When hexagonal AlN2STi4 [P-6m2, No. 187] is calculated with PBEsol+DMFT, the largest paramagnetic-state d-shell local moment at long times is 0.118 μ_B, the maximum equal-time d-shell moment is 1.551 μ_B and the mass enhancement m*/m is 1.195.
When orthorhombic FeMnP2Zr [F222, No. 22] is calculated with PBEsol+DMFT, the largest paramagnetic-state d-shell local moment at long times is 0.216 μ_B, the maximum equal-time d-shell moment is 1.808 μ_B and the mass enhancement m*/m is 1.238.
When orthorhombic Fe5Pt [Cmmm, No. 65] is calculated with PBEsol+DMFT, the largest paramagnetic-state d-shell local moment at long times is 2.125 μ_B and the maximum equal-time d-shell moment is 2.542 μ_B.
When cubic CrFeTa2 [Fm-3m, No. 225] ((001) in-plane biaxial strain of +1%) is calculated with PBEsol+DMFT, the largest paramagnetic-state d-shell local moment at long times is 0.261 μ_B, the maximum equal-time d-shell moment is 1.777 μ_B and the mass enhancement m*/m is 1.305.
We ran PBEsol+DMFT on tetragonal As2Cr3O2Sr2 [I-4m2, No. 119] (pressure: 4 GPa) and found that its largest paramagnetic-state d-shell local moment at long times is 3.535 μ_B and its maximum equal-time d-shell moment is 3.772 μ_B.
When rhombohedral Cr2MnMo [R-3m, No. 166] is calculated with PBEsol+DMFT, the largest paramagnetic-state d-shell local moment at long times is 0.888 μ_B, the maximum equal-time d-shell moment is 2.232 μ_B and the mass enhancement m*/m is 1.547.
When Cs2PdSe2 [Immm] is calculated with PBEsol+DMFT, the largest paramagnetic-state d-shell local moment at long times is 0.003 μ_B and the maximum equal-time d-shell moment is 0.770 μ_B.
When orthorhombic GaTi [Cmcm, No. 63] is calculated with PBEsol+DMFT, the largest paramagnetic-state d-shell local moment at long times is 0.166 μ_B, the maximum equal-time d-shell moment is 1.656 μ_B and the mass enhancement m*/m is 1.204.
When MoSSe [P21/m] is calculated with PBEsol+DMFT, the largest paramagnetic-state d-shell local moment at long times is 0.000 μ_B, the maximum equal-time d-shell moment is 1.721 μ_B and the mass enhancement m*/m is 1.057.
When tetragonal NbRbSe4Tl2 [I-42m, No. 121] (pressure: 3 GPa) is calculated with PBEsol+DMFT, the largest paramagnetic-state d-shell local moment at long times is 0.038 μ_B and the maximum equal-time d-shell moment is 1.672 μ_B.
When ilmenite-type sodium metaniobate [R-3, No. 148] is calculated with PBEsol+DMFT, the largest paramagnetic-state d-shell local moment at long times is 0.066 μ_B and the maximum equal-time d-shell moment is 1.363 μ_B.
When SnFe3Ge2 [P6/mmm] (-1.5% uniaxial strain along [11-20]) is calculated with PBEsol+DMFT, the largest paramagnetic-state d-shell local moment at long times is 1.257 μ_B, the maximum equal-time d-shell moment is 2.036 μ_B and the mass enhancement m*/m is 2.919.
We ran PBEsol+DMFT on orthorhombic CoNiRuW [Pmmm, No. 47] ((001) in-plane biaxial strain of +3%) and found that its largest paramagnetic-state d-shell local moment at long times is 0.432 μ_B, its maximum equal-time d-shell moment is 1.522 μ_B and its mass enhancement m*/m is 1.557.
We ran PBEsol+DMFT on tetragonal Cr2La2O3Se2 [I4/mmm, No. 139] (remark: not the ground state) and found that its largest paramagnetic-state d-shell local moment at long times is 3.834 μ_B and its maximum equal-time d-shell moment is 3.903 μ_B.
We ran PBEsol+DMFT on VCoSi [F-43m] and found that its largest paramagnetic-state d-shell local moment at long times is 0.000 μ_B and its maximum equal-time d-shell moment is 1.831 μ_B.
When cubic Al2Co [Fm-3m, No. 225] is calculated with PBEsol+DMFT, the largest paramagnetic-state d-shell local moment at long times is 0.135 μ_B, the maximum equal-time d-shell moment is 1.305 μ_B and the mass enhancement m*/m is 1.258.